{"compound": "BiNO2F6", "space_group": "Cmmm", "method": "DFT-LDA", "remark": "doubtful: it relaxed to a cell whose proportions differ from the given one's by over 8%", "theoretical electronic band gap [eV]": 1.92}